Simulation summary

Crystal, System, Theory, Remark, Result
"α-Al2O3(0001), hydroxylated, 15.3 bridging OH groups/nm²", "reaction O-H* + [Cu(iPr-amd)]2 → O-Cu2(iPr-amd)* + HiPr-amd (first ligand exchange; iPr-amd = N,N'-diisopropylacetamidinato), A = 1.37 nm² per surface cell", r2SCAN+rVV10, -, Bader charge of the reacting O atom at the transition state -1.59 e; Bader charge of the reacting H atom at the transition state 0.52 e
hydroxylated bixbyite Y2O3(111) surface with a bridging OH density of 3.1 nm⁻², "reaction O-H* + Y(MeCp)3 → O-Y(MeCp)2* + MeCpH (first ligand exchange), A = 1.94 nm² per surface cell", r2SCAN+rVV10, -, Bader charge of the reacting O atom at the transition state -1.38 e; Bader charge of the reacting H atom at the transition state 0.36 e; Bader charge of the reacting Y atom at the transition state 2.01 e
bixbyite In2O3(111) hydroxylated with 3.4 bridging OH nm⁻², "etch step *In + *OH + HF(g) + HF(g) → *In-F + HF(g) + H2O(g) (HF turning OH into H2O, with a second HF as the proton's relay), simulation cell of 1.78 nm²", r2SCAN+rVV10, the saddle covers only a later part of the step; the saddle may be that of another motion; charges from the smooth valence density, Bader charge of the reacting O atom at the transition state -1.29 e
fluorinated w-ZnO(0001) bearing 5.6 bridging F per nm², "etch step *ZnF + HF(g) → *ZnF-F + H (on 1 O), where F is shared with Zn and Zn (HF splitting its H-F bond), initial-state d(Zn–O) = 1.93, 1.93, 1.94 Å, d(Zn–F) = 2.07 Å, 1.08 nm² surface cell", r2SCAN+rVV10, the polar slab has an unscreened field; charges from the smooth valence density, Bader charge of the reacting O atom at the transition state -1.29 e; Bader charge of the reacting Zn atom at the transition state 1.31 e; Bader charge of the reacting F atom at the transition state -0.76 e; Bader charge of the reacting H atom at the transition state 0.65 e
α-quartz SiO2(0001) with 9.7 F per nm², "etch step (*O)2SiF2 + CF3(g) → (*O)SiF2(CF3) + *O• (CF3• breaking the Si-O back bond, from the Si side), 1.44 nm² cell", r2SCAN+rVV10, -, Bader charge of the reacting O atom at the transition state -0.99 e; Bader charge of the reacting Si atom at the transition state 3.27 e; Bader charge of the reacting C atom at the transition state 1.27 e
fluorinated β-Ga2O3(010) slab with a terminal F density of 2.9 nm⁻² and a bridging F density of 8.7 nm⁻², "etch step *GaF3 + HCl(g) → *GaF3-Cl + H (on 1 O), where Cl is shared with Ga (HCl splitting its H-Cl bond), simulation cell of 1.37 nm²", r2SCAN+rVV10, "the surface is metastable, as it has a lower form; charges from the smooth valence density", Bader charge of the reacting O atom at the transition state -1.27 e; Bader charge of the reacting Ga atom at the transition state 2.01 e; Bader charge of the reacting Cl atom at the transition state -0.52 e; Bader charge of the reacting H atom at the transition state 0.52 e